Computed values

r2SCAN with HSE06 band edges gives a Ga-site vacancy (V(Ga)) in ordered AgCd0.5Zn1.5GaS4 (P1, #1) (1a site (0.49, 0.34, 1.0), most favorable growth conditions for the defect) a formation energy with Fermi level at valence band top (charge +3) of 1.34 eV, a formation energy with Fermi level at valence band top (charge +2) of 1.29 eV, a formation energy with Fermi level at valence band top (charge +1) of 1.65 eV, a formation energy with Fermi level at valence band top (charge 0) of 2.56 eV, a formation energy with Fermi level at valence band top (charge -1) of 3.62 eV and a formation energy with Fermi level at valence band top (charge -2) of 5.33 eV.
DFT-r2SCAN gives hexagonal perovskite Ba5Ta4O15(01-11) (top layer O, then Ba, from the bulk band edges) an ionization energy of 3.73 eV.
DFT-r2SCAN predicts that Zr replacing Al next to C replacing O (Zr(Al)–C(O)) in α-aluminium oxide (remark: C_O–Zr_Al(-2) is lower with its parts further apart; C_O–Zr_Al(-2) has rearranged away from the named sites; the host may rearrange around C_O–Zr_Al(-2)) has a binding energy (positive if they attract) (C_O(-2) + Zr_Al(0) → C_O–Zr_Al(-2)) of 0.77 eV.
DFT-HSE06 gives YAgSn2S4(1 0 -1) (P2/m, #10) (top layer a half layer of AgSn, then S, from the bulk band edges) an electron affinity of 3.82 eV.